First-principles data

| formula | functional | remark | migration barrier of the pair of substitutional Pd and a vacancy on Rh sites (along [001]) [eV] | migration barrier of the pair of substitutional Pd and a vacancy on Rh sites (along [1-20]) [eV] | migration barrier of the Pd interstitial or interstitialcy (along [001]) [eV] | migration barrier of the Pd interstitial or interstitialcy (along [1-20]) [eV] |
|---|---|---|---|---|---|---|
| diffusion of Pd along the fcc Rh Σ5 (210)[001] symmetric tilt GB | RPBE | the same calculation in r2SCAN missed its lab check | 1.21 | 1.32 | 1.17 | 1.49 |